Calculated properties

* monoclinic Ga2In2PSb3 (space group Cm, no. 8), under an applied pressure of 4.5 GPa: GGA-PBEsol average volume per atom 27 Å^3/atom